Simulation summary

Experiment gives NiSb (P63/mmc) a density of 8.74 g/cm³ (hexagonal, 298 K). According to DFT-r2SCAN, breithauptite (nickel antimonide) has a density of 8.75 g cm⁻³, a cohesive energy of 3.85 eV per atom and a total DOS at the Fermi energy of 0.43 per eV per atom.